Within HSE06, the Fe-As pair (FeGa–AsN) in hexagonal gallium nitride (charge -1, spin 2, about C1 symmetry, nucleus: N with 4 Ga at 1.95 to 1.98 Å, 2.69 Å from the atom with the most spin) is found to have an a_iso(¹⁴N) of 4.65 MHz, an axial part b of the ¹⁴N hyperfine interaction (A∥ = a_iso + 2b) of 0.47 MHz, a ¹⁴N NQCC of -0.17 MHz, a η_EFG of 0.79, a spin-up minus spin-down electron count in the atom's Voronoi cell of 0.032 electrons and a site-projected net spin of s character (PAW sphere) of 0.006 electrons.
Within DD-PBE0 on HSE06 geometries, the vacancy-Ga pair (VAl–GaAl) in w-aluminum nitride (charge -1, spin 1, about C1 symmetry, nucleus: N with 3 Al at 1.80 to 1.82 Å, 3.45 Å from the atom with the most spin) is found to have an a_iso(¹⁴N) of 3.36 MHz, an axial part b of the ¹⁴N hyperfine interaction (A∥ = a_iso + 2b) of 2.27 MHz, a ¹⁴N NQCC of 0.35 MHz and a spin-up minus spin-down electron count in the atom's Voronoi cell of 0.093 electrons.
Within DD-PBE0 on HSE06 geometries, the Be-Al pair (BeB–AlB) in h-boron nitride in P63/mmc (at the measured lattice, charge +1, spin 1, about C1 symmetry, nucleus: N with 2 B at 1.42 to 1.44 Å and 1 Al at 1.78 Å, 2.83 Å from the atom with the most spin) is found to have an a_iso(¹⁴N) of 3.47 MHz, an axial part b of the ¹⁴N hyperfine interaction (A∥ = a_iso + 2b) of 5.32 MHz, a ¹⁴N NQCC of -2.03 MHz and a spin-up minus spin-down electron count in the atom's Voronoi cell of 0.208 electrons.